First-principles data

We ran transition-state theory on rev-vdW-DF2//r2SCAN+rVV10 (no better than guessing on published processes) on the initial uptake of MoO2Cl2 after the inhibitor (dimethylamino)trimethylsilane (100 Pa; a layer with a one-molecule gap in each cell wherever it stays) on Si(110), with one H on each top Si atom versus amorphous HfO2 with 6.7 OH per nm² (precursor gas at 10 Pa) (remark: this method missed its lab check on sticking probabilities; first steps on ideal surfaces, not a film's selectivity; one patch of a glass that a learned potential made; the limits are for a further step that takes 1 s or no time; this approach missed its lab check on selectivity) and found that its lower limit of log10 of the uptake rate on H-terminated Si(110) over that on HfO2 (250 °C) is -10.8 and its upper limit of log10 of the uptake rate on H-terminated Si(110) over that on HfO2 (250 °C) is -9.4.